Simulation summary

According to r2SCAN meta-GGA, a Zn atom (bonded to 5 O at 2.02 to 2.22 Å) (the higher in coupling of 2 such) in non-crystalline In–Ga–Zn oxide with [In]:[Ga]:[Zn] = 4:1:1 (defect-free quenched configuration #4) (remark: such values missed their lab check; a learned potential made the glass) has a ⁶⁷Zn NMR quadrupolar coupling parameter C_Q of 15.8 MHz and an EFG tensor asymmetry of 0.48. At the LAK on r2SCAN geometries level, a Zn atom (bonded to 4 O; 3.81 Å from the defect) at an O vacancy holding two H (charge +2; as one H on metal and a hydroxyl; the missing O was bonded to 4 In; nearest metals In at 2.3 Å, In at 2.3 Å, In at 2.3 Å, In at 2.6 Å and Ga at 3.6 Å) in InGaZnO4 in a low-density amorphous state at 5.53 g/cm³ (remark: such values missed their lab check; a learned potential made the glass) shows a ⁶⁷Zn NMR quadrupolar coupling parameter C_Q of 27.0 MHz. At the LAK on r2SCAN geometries level, a Zn atom (bonded to 5 O; to 4 O without the defect; 3.78 Å from the defect) at interstitial H (charge -1; as a hydroxyl; nearest metals Ga at 2.4 Å, Zn at 2.5 Å, Zn at 2.5 Å, Ga at 2.8 Å and In at 3.0 Å) in non-crystalline In–Ga–Zn oxide with [In]:[Ga]:[Zn] = 1:4:1 (remark: such values missed their lab check; a learned potential made the glass; it may ionize in a larger cell; metals trap two of the electrons, and in HSE06 such forms are almost never as stable as charge +1) shows a ⁶⁷Zn NMR quadrupolar coupling parameter C_Q of -18.0 MHz. According to LAK on r2SCAN geometries, a Zn atom (bonded to 5 O; 3.89 Å from the defect) at interstitial H (charge -1; as H on metal; nearest metals In at 1.9 Å, In at 2.0 Å, In at 2.7 Å, In at 2.9 Å and In at 3.4 Å) in a-In-Zn-O (cation ratio In:Zn = 5:1) (remark: such values missed their lab check; a learned potential made the glass; usually not the lowest form at this charge; includes a lasting rearrangement of the glass) has a ⁶⁷Zn NMR quadrupolar coupling parameter C_Q of -15.4 MHz. At the HSE06 on r2SCAN geometries level, a Zn atom (bonded to 4 O; 2.60 Å from the defect) at interstitial H (charge -1; as a hydroxyl; nearest metals Zn at 2.5 Å, Zn at 2.5 Å, Zn at 2.6 Å, Zn at 2.8 Å and Zn at 3.0 Å) in non-crystalline In–Ga–Zn oxide with [In]:[Ga]:[Zn] = 1:3:6 (remark: such values missed their lab check; a learned potential made the glass; it may ionize in a larger cell; metals trap two of the electrons, and in HSE06 such forms are almost never as stable as charge +1) shows a ⁶⁷Zn NMR quadrupolar coupling parameter C_Q of 32.3 MHz. At the LAK on r2SCAN geometries level, a Zn atom (bonded to 4 O; 3.98 Å from the defect) at an O vacancy holding one H (charge -1; as H on metal; the missing O was bonded to 1 In and 3 Zn; nearest metals Zn at 1.8 Å, Zn at 2.2 Å, In at 2.3 Å, Zn at 2.5 Å and Zn at 3.1 Å) in a-In-Zn-O (cation ratio In:Zn = 1:5) (remark: such values missed their lab check; a learned potential made the glass; it may ionize in a larger cell; metals trap two of the electrons, and in HSE06 such forms are almost never as stable as charge +1; the sign means little, as η is near 1) shows a ⁶⁷Zn NMR quadrupolar coupling parameter C_Q of 35.6 MHz. At the r2SCAN meta-GGA level, a Zn atom (bonded to 4 O at 1.90 to 2.09 Å) in non-crystalline In–Ga–Zn oxide with [In]:[Ga]:[Zn] = 5:1:3 (defect-free quenched configuration #1) (remark: such values missed their lab check; a learned potential made the glass) shows a ⁶⁷Zn NMR quadrupolar coupling parameter C_Q of -28.4 MHz and an EFG tensor asymmetry of 0.56. According to r2SCAN meta-GGA, a Zn atom (bonded to 3 O and 1 H; to 4 O without the defect; 1.66 Å from the defect) at an O vacancy holding one H (charge +1; as H on metal; the missing O was bonded to 4 Zn; nearest metals Zn at 1.7 Å, Zn at 2.1 Å, Zn at 2.7 Å, Zn at 2.7 Å and Ga at 3.2 Å) in a-Ga-Zn-O (cation ratio Ga:Zn = 1:5) (remark: such values missed their lab check; a learned potential made the glass) has a ⁶⁷Zn NMR quadrupolar coupling parameter C_Q of 17.4 MHz and an EFG tensor asymmetry of 0.66. At the r2SCAN meta-GGA level, a Zn atom (bonded to 5 O at 1.95 to 2.22 Å) in non-crystalline In–Ga–Zn oxide with [In]:[Ga]:[Zn] = 1:1:4 (defect-free quenched configuration #2) (remark: such values missed their lab check; a learned potential made the glass) shows a ⁶⁷Zn NMR quadrupolar coupling parameter C_Q of -11.5 MHz and an EFG tensor asymmetry of 0.67. According to HSE06 on r2SCAN geometries, a Zn atom (bonded to 4 O at 1.90 to 2.11 Å) in amorphous In-Ga-Zn oxide (In:Ga:Zn = 1:1:2) (defect-free, quenched sample 2) (remark: such values missed their lab check; a learned potential made the glass) has a ⁶⁷Zn NMR quadrupolar coupling parameter C_Q of 39.4 MHz. According to r2SCAN meta-GGA, a Zn atom (bonded to 4 O; to 5 O without the defect; 2.59 Å from the defect) at interstitial H (charge +1; as a hydroxyl; nearest metals Zn at 2.5 Å, Zn at 2.5 Å, Zn at 2.6 Å, Zn at 2.6 Å and Zn at 2.6 Å) in a-In-Zn-O (cation ratio In:Zn = 1:3) (remark: such values missed their lab check; a learned potential made the glass; includes a lasting rearrangement of the glass) has a ⁶⁷Zn NMR quadrupolar coupling parameter C_Q of -15.9 MHz and an EFG tensor asymmetry of 0.47. According to r2SCAN meta-GGA, a Zn atom (bonded to 4 O at 1.91 to 2.26 Å) in amorphous In-Ga-Zn oxide (In:Ga:Zn = 1:2:1) (defect-free, quenched sample 1) (remark: such values missed their lab check; a learned potential made the glass) has a ⁶⁷Zn NMR quadrupolar coupling parameter C_Q of 34.3 MHz and an EFG tensor asymmetry of 0.28. According to HSE06 on r2SCAN geometries, a Zn atom (bonded to 4 O; 2.31 Å from the defect) at interstitial H (charge -1; as H on metal; nearest metals In at 1.7 Å, In at 2.2 Å, Zn at 2.3 Å, Zn at 3.4 Å and In at 3.5 Å) in non-crystalline In–Ga–Zn oxide with [In]:[Ga]:[Zn] = 10:1:1 (remark: such values missed their lab check; a learned potential made the glass; usually not the lowest form at this charge; includes a lasting rearrangement of the glass) has a ⁶⁷Zn NMR quadrupolar coupling parameter C_Q of 18.1 MHz. At the LAK on r2SCAN geometries level, a Zn atom (bonded to 4 O and 1 H; to 4 O without the defect; 1.88 Å from the defect) at an O vacancy holding one H (charge +1; as H on metal; the missing O was bonded to 2 In and 1 Zn; nearest metals In at 1.8 Å, Zn at 1.9 Å, In at 2.1 Å, In at 3.3 Å and Zn at 3.4 Å) in non-crystalline In–Ga–Zn oxide with [In]:[Ga]:[Zn] = 3:1:1 (remark: such values missed their lab check; a learned potential made the glass; includes a lasting rearrangement of the glass) shows a ⁶⁷Zn NMR quadrupolar coupling parameter C_Q of 27.9 MHz. At the HSE06 on r2SCAN geometries level, a Zn atom (bonded to 4 O at 1.93 to 2.06 Å) in a-Ga-Zn-O (cation ratio Ga:Zn = 2:1) (defect-free quenched configuration #1) (remark: such values missed their lab check; a learned potential made the glass) shows a ⁶⁷Zn NMR quadrupolar coupling parameter C_Q of 16.2 MHz. At the LAK on r2SCAN geometries level, a Zn atom (bonded to 5 O; 3.87 Å from the defect) at an O vacancy (charge +2; the missing O was bonded to 1 In, 1 Ga and 1 Zn; nearest metals Zn at 1.7 Å, Ga at 2.0 Å, In at 2.3 Å, Ga at 2.6 Å and Ga at 2.8 Å) in amorphous In-Ga-Zn oxide (In:Ga:Zn = 1:3:2) (remark: such values missed their lab check; a learned potential made the glass) shows a ⁶⁷Zn NMR quadrupolar coupling parameter C_Q of -21.2 MHz. At the HSE06 on r2SCAN geometries level, a Zn atom (bonded to 4 O; 3.94 Å from the defect) at interstitial H (charge +1; as a hydroxyl; nearest metals Zn at 2.3 Å, Zn at 2.4 Å, Ga at 2.5 Å, Zn at 2.5 Å and Zn at 2.6 Å) in a-Ga-Zn-O (cation ratio Ga:Zn = 1:2) (remark: such values missed their lab check; a learned potential made the glass) shows a ⁶⁷Zn NMR quadrupolar coupling parameter C_Q of 23.7 MHz. At the LAK on r2SCAN geometries level, a Zn atom (bonded to 5 O; 3.87 Å from the defect) at interstitial H (charge +1; as a hydroxyl; nearest metals Ga at 2.4 Å, In at 2.4 Å, In at 2.7 Å, Zn at 2.8 Å and Zn at 3.0 Å) in non-crystalline In–Ga–Zn oxide with [In]:[Ga]:[Zn] = 2:1:2 (remark: such values missed their lab check; a learned potential made the glass) shows a ⁶⁷Zn NMR quadrupolar coupling parameter C_Q of -7.3 MHz. At the HSE06 on r2SCAN geometries level, a Zn atom (bonded to 4 O; to 5 O without the defect; 2.44 Å from the defect) at an O vacancy holding two H (charge +2; as one H on metal and a hydroxyl; the missing O was bonded to 1 In and 2 Zn; nearest metals Zn at 1.9 Å, In at 2.2 Å, Zn at 2.4 Å, In at 3.1 Å and Zn at 3.6 Å) in amorphous In-Ga-Zn oxide (In:Ga:Zn = 2:1:3) (remark: such values missed their lab check; a learned potential made the glass) shows a ⁶⁷Zn NMR quadrupolar coupling parameter C_Q of 51.8 MHz. According to HSE06 on r2SCAN geometries, a Zn atom (bonded to 4 O; 3.55 Å from the defect) at interstitial H (charge -1; as a hydroxyl; nearest metals Zn at 2.4 Å, Zn at 2.5 Å, In at 2.6 Å, In at 2.6 Å and In at 3.1 Å) in amorphous In-Ga-Zn oxide (In:Ga:Zn = 5:1:6) (remark: such values missed their lab check; a learned potential made the glass; it may ionize in a larger cell; metals trap two of the electrons, and in HSE06 such forms are almost never as stable as charge +1; includes a lasting rearrangement of the glass) has a ⁶⁷Zn NMR quadrupolar coupling parameter C_Q of -21.5 MHz. According to LAK on r2SCAN geometries, a Zn atom (bonded to 3 O; 3.81 Å from the defect) at an O vacancy (charge 0; the missing O was bonded to 3 In and 1 Zn; nearest metals Zn at 1.7 Å, In at 1.8 Å, In at 2.2 Å, In at 2.6 Å and Zn at 3.5 Å) in non-crystalline In–Ga–Zn oxide with [In]:[Ga]:[Zn] = 2:1:1 (remark: such values missed their lab check; a learned potential made the glass) has a ⁶⁷Zn NMR quadrupolar coupling parameter C_Q of 57.4 MHz. According to r2SCAN meta-GGA, a Zn atom (neighbours O at 1.92, 1.98 and 2.02 Å; H at 1.60 Å; nearest metal In at 2.85 Å; 1.6 Å from the defect) at interstitial H (charge -1; as H on metal; nearest metals Zn at 1.6 Å, In at 2.3 Å, In at 2.5 Å, Zn at 2.8 Å and In at 3.1 Å) in a-In-Zn-O (cation ratio In:Zn = 1:2) (remark: such values missed their lab check; a learned potential made the glass; the structure isn't a minimum in HSE06; usually not the lowest form at this charge; includes a lasting rearrangement of the glass) has a ⁶⁷Zn NMR quadrupolar coupling parameter C_Q of -17.7 MHz and an EFG tensor asymmetry of 0.47. According to LAK on r2SCAN geometries, a Zn atom (bonded to 5 O at 1.90 to 2.37 Å) in amorphous Ga-Zn oxide (Ga:Zn = 1:1) (defect-free, quenched sample 1) (remark: such values missed their lab check; a learned potential made the glass) has a ⁶⁷Zn NMR quadrupolar coupling parameter C_Q of -26.2 MHz. At the r2SCAN meta-GGA level, a Zn atom (bonded to 4 O; to 5 O without the defect; 2.33 Å from the defect) at an O vacancy holding one H (charge -1; as H on metal; the missing O was bonded to 1 In, 1 Ga and 2 Zn; nearest metals Zn at 1.6 Å, In at 2.0 Å, In at 2.2 Å, Zn at 2.3 Å and Ga at 3.0 Å) in non-crystalline In–Ga–Zn oxide with [In]:[Ga]:[Zn] = 4:2:3 (remark: such values missed their lab check; a learned potential made the glass; it may ionize in a larger cell; metals trap two of the electrons, and in HSE06 such forms are almost never as stable as charge +1) shows a ⁶⁷Zn NMR quadrupolar coupling parameter C_Q of 15.8 MHz and an EFG tensor asymmetry of 0.85.